Calculated properties

| Compound | Space group | Functional | Remark | Maximum on-site magnetic moment [μB] | net magnetization [T] | min(E_non-FM) − E_FM [meV per magnetic atom] |
|---|---|---|---|---|---|---|
| Cu16Mg8RhGe7Te32 | I-42m | r²SCAN+rVV10 | the magnetic order is undecided | 0.44 | 0.01 | 0.0 |
| Cu2CoTeO6 | I212121 | r²SCAN+U | - | 2.59 | 0.00 | -9 |